1. a-InGaZnO4 model prepared by cooling at 270 K/ps, Zn atom (bonded to 4 O at 1.97 to 2.02 Å), undefected host, quenched structure no. 2: HSE06 on r²SCAN geometries (remark: such values missed their lab check; a learned potential made the glass) ⁶⁷Zn C_Q 13.5 MHz
2. α-cristobalite SiO2(101) terminated by 4.9 non-geminal single silanol groups per nm², reaction O-Si(SiCl3)Cl2* + NH3 → O-Si(SiCl3)Cl(NH2)* + HCl (co-reactant's ligand exchange; following O-H* + Si2Cl6 → O-Si(SiCl3)Cl2* + HCl; the grafted Si is bonded to one O of the surface; SiCl3 = trichlorosilyl), surface supercell of 1.63 nm²: rev-vdW-DF2//r²SCAN+rVV10 (remark: not checked against measurements) adsorption energy before reaction (negative if bound) -0.84 eV, reaction energy after desorption of the gaseous product, relative to the separated reactants 0.14 eV, energy change from separated reactants to products still adsorbed on the surface -0.31 eV, desorption energy E_des (gaseous product) 0.44 eV